DFT results

Sc2TeO6 in P321
functional: DFT (r2SCAN)
electron self-trapping energy: 0.56 eV
depth of the self-trapped electron's level: 1.88 eV
self-trapping energy of an electron on a metal or metalloid: 0.56 eV

cesium thorium telluride (CsTh2Te3) in P6_3/mmc, #194, (0001) slab
functional: DFT (r2SCAN)
work function: 1.5 eV

Co2FeSi in Cmcm
functional: DFT (r2SCAN)
bulk modulus: 219 GPa

CaAs2O6 in P-31m, #162
functional: r2SCAN+rVV10
computed least direct gap: 4.83 eV

delafossite CuScO2 in R-3m
functional: DFT (r2SCAN)
energy above competing phases: 12 meV/atom

Ni2Mn2Th5N9 in I4/mmm
functional: hybrid DFT (HSE06)
computed band gap: 0.0 eV

sanmartinite (ZnWO4)
functional: hybrid DFT (HSE06)
computed least direct gap: 4.44 eV
computed band gap with spin-orbit coupling: 4.41 eV

rock-salt YbO
functional: DFT (r2SCAN)
density: 11.56 g/cm³
energy above competing phases: -152 meV/atom
cohesive energy: 5.61 eV/atom